We ran HISS on Y6Al2C in Fm-3m and found that its density of states N(E) averaged over approximately EF ± 0.2 eV is 0.655 states/eV per atom.